| Formula | Symmetry | System | Theory | Calculated smallest direct gap [eV] |
|---|---|---|---|---|
| Y4Sc2AlInN8 | Pm | - | PBEsol | 0.621 |
| Al8PAs7 | Pm | on the lattice of Ga8PAs7 | PBE | 1.478 |